{"compound": "copper monoxide", "space_group": "P1̄", "method": "r2SCAN+U", "formation energy [eV per atom]": -0.8, "expt.": "CuO (monoclinic, C2/c): formation enthalpy -157.3 kJ/mol, or -0.8152 eV/atom"}
{"compound": "I5 Sb1 Sc4(4 0 1)", "space_group": "C2/m", "method": "DFT (PBEsol)", "surface energy [J/m²]": 0.2}
{"compound": "O4 Ti1 W1", "space_group": "Cmcm", "method": "r2SCAN+rVV10", "plasma frequency along a [eV]": 1.95, "plasma frequency along b [eV]": 1.47, "plasma frequency along c [eV]": 2.73, "highest plasma frequency of any direction [eV]": 2.73}
{"compound": "Ca1 Nb2 O8 Th1", "space_group": "C2", "method": "MPB, on r2SCAN with the gap of HSE06", "shortest wavelength at which a waveguide's dispersion is anomalous [nm]": 580}
{"compound": "Ti6Ge2N9", "space_group": "R-3m", "method": "r2SCAN meta-GGA", "formation energy [eV per atom]": -1.4}
{"compound": "lithium metatitanate", "space_group": "Cmc2₁", "method": "r2SCAN+U, harmonic", "mean phonon frequency by r2SCAN+U [cm⁻¹]": 411, "zero-point energy by r2SCAN+U [meV per atom]": 76.4, "top of the phonon spectrum by r2SCAN+U [cm⁻¹]": 920, "harmonic heat capacity per volume at 298 K by r2SCAN+U [MJ/(m³·K)]": 2.69}
{"compound": "Ca1 Dy2 N6 Ta2 W1", "space_group": "Cmcm", "system": "temperature: 300, mass of: Ca, mass: 173.0", "method": "Boltzmann equation in r2SCAN, with Ca's mass set to 173", "share of the lattice thermal conductivity that is tunnelling between modes at 300 K by the Boltzmann equation in r2SCAN, with one element's mass changed [%]": 0.88, "share of the heat-carrying phonons' scattering that is by four-phonon collisions at 300 K by the Boltzmann equation in r2SCAN, with one element's mass changed [%]": 5.4, "free path beyond which half of the heat is carried at 300 K by the Boltzmann equation in r2SCAN, with one element's mass changed [nm]": 90.9, "lattice thermal conductivity along a at 300 K by the Boltzmann equation in r2SCAN, with one element's mass changed [W/(m K)]": 37.01, "lattice thermal conductivity along b at 300 K by the Boltzmann equation in r2SCAN, with one element's mass changed [W/(m K)]": 38.93, "lattice thermal conductivity along c at 300 K by the Boltzmann equation in r2SCAN, with one element's mass changed [W/(m K)]": 25.34}
{"compound": "HfTa2Fe3Sb3", "space_group": "Imm2", "method": "r2SCAN meta-GGA", "magnetic moment [μB per atom]": 0.0}
{"compound": "Ag2MgGeTe4", "space_group": "I-42m", "system": "temperature: 300", "method": "r2SCAN meta-GGA", "lattice thermal conductivity in its best direction at 300 K by the Boltzmann equation in r2SCAN [W/(m K)]": 1.22, "mean lattice thermal conductivity with one isotope of each element at 300 K by the Boltzmann equation in r2SCAN [W/(m K)]": 1.11, "share of the heat-carrying phonons' scattering that is by four-phonon collisions in r2SCAN at 300 K [%]": 25, "free path beyond which half of the heat is carried at 300 K by the Boltzmann equation in r2SCAN [nm]": 23.2, "lattice thermal conductivity along a at 300 K by the Boltzmann equation in r2SCAN [W/(m K)]": 1.22, "lattice thermal conductivity along b at 300 K by the Boltzmann equation in r2SCAN [W/(m K)]": 1.22}
{"compound": "Al2 As2 Mo1 S2", "space_group": "R3m", "method": "r2SCAN, of the electrons alone, at long wavelengths", "birefringence": 1.112, "refractive index": 3.153}
{"compound": "Cd1 Sn4 Te5", "space_group": "P3m1", "system": "start: r²SCAN", "method": "GW (G₀W₀@r2SCAN)", "theoretical band gap [eV]": 0.9}
{"compound": "Pd1 Te3", "space_group": "R3̄m", "method": "G₀W₀@r2SCAN", "lifetime of electrons at 2 eV by G0W0 [fs]": 5.4, "inelastic mean free path of electrons at 2 eV by G0W0 [nm]": 4.4, "inelastic mean free path of electrons at 5 eV by G0W0 [nm]": 3.0, "lifetime of holes at 2 eV by G0W0 [fs]": 6.2, "inelastic mean free path of holes at 2 eV by G0W0 [nm]": 3.8}
{"compound": "B8 Be2 Ti5", "space_group": "Amm2", "system": "temperature: 300", "method": "PET-OMAD, anharmonic (SCPH), static frequency at 300 K, on a structure that the potential relaxed and DFT didn't", "static frequency of the lowest optical mode at Γ at 300 K by SCPH in a learned potential [cm⁻¹]": 253}
{"compound": "C14 Laves phase ThTc₂", "system": "NSP calculation", "method": "r2SCAN meta-GGA", "density [g/cm³]": 12.26, "cohesive energy [eV/atom]": 6.28, "states at Fermi level [per eV per atom]": 0.735}
{"compound": "Bi2 Fe1 Mn1 O6", "space_group": "P1", "system": "wavelength: 193", "method": "HSE06 with independent particles", "absorption coefficient at 193 nm on HSE06's bands [per μm]": 83.53, "electronic permittivity by independent particles on HSE06's bands": 5.53}
{"compound": "C2 Ho1 Ni1", "space_group": "Amm2", "method": "r2SCAN meta-GGA", "bulk modulus [GPa]": 174}
{"compound": "Ge2 O7 Pb2 Sr1(101̄1)", "space_group": "R3̄c", "method": "r2SCAN meta-GGA", "remark": "perhaps lowered by a distortion", "surface energy [J/m²]": 0.7}
{"compound": "B2 N1 Ta3", "space_group": "Cmmm", "method": "r2SCAN meta-GGA", "volume [Å³ per atom]": 11}
{"compound": "Na1 S4 Sb1 Sr2", "space_group": "Cm", "method": "HSE06 hybrid DFT", "theoretical least direct gap [eV]": 1.98}
{"compound": "Nd1 Rh1 Te1", "space_group": "F4̄3m", "method": "r2SCAN+rVV10", "shear modulus [GPa]": 45, "Young's modulus [GPa]": 117}
{"compound": "Mg5 Mo2 O30 Sr10 W3(0 0 1)", "space_group": "I4/m", "method": "r2SCAN meta-GGA", "surface energy [J/m²]": 1.2}
{"compound": "N1 Te3 Y3", "space_group": "P2₁/c", "method": "HSE06 hybrid DFT", "theoretical least direct gap [eV]": 1.82}
{"compound": "F8 O1 S1", "space_group": "P1̄", "method": "r2SCAN+rVV10", "bulk modulus [GPa]": 10}
{"compound": "Cs2TlP7", "space_group": "Cm", "system": "(20-1) surface", "method": "r2SCAN+rVV10", "surface energy [J/m²]": 0.3}